formula	case	method	remark	result
Si DB with three O nearest neighbours near the Si(001)/SiO2 interface (model #2)	2.6 Å into the amorphous SiO2 from interface 1, total charge 0, reaction: Si-H + H2O → Si-OH + H2	r²SCAN+rVV10	one path at one site in one model; not checked against measurements	Ea,fwd 1.78 eV
near-interface Si dangling-bond defect backed by one N and two C at nitrided SiO2 on 4H-SiC(11-20)	0.6 Å into the 4H-SiC from interface 2, total charge 0, reaction: Si• + HF → Si-F + H	RPBE	one path at one site in one model; not checked against measurements	Ea,fwd 0.60 eV; energy of the transition state relative to the final state 1.43 eV; ΔE = E_final − E_initial -0.83 eV
regular Hf–O bond near the interface between amorphous In2O3 and amorphous HfO2 on top of it	2.0 Å into the amorphous HfO2 from interface 1, total charge 0, reaction: Hf-O + H2 → Hf-H + H-O	hybrid DFT (HSE06)	one path at one site in one model; may include a change elsewhere in the stack; not checked against measurements	Ea,fwd 0.86 eV; energy of the transition state relative to the final state 0.57 eV; ΔE = E_final − E_initial 0.29 eV
a regular Ga-O bond near the interface of amorphous Al2O3 on amorphous InGaZnO4	1.1 Å into the amorphous InGaZnO4 from interface 2, total charge 0, reaction: Ga-O + H2 → Ga-H + H-O	hybrid DFT (HSE06)	one path at one site in one model; may include a change elsewhere in the stack; not checked against measurements	Ea,fwd 0.57 eV; energy of the transition state relative to the final state 0.20 eV; ΔE = E_final − E_initial 0.37 eV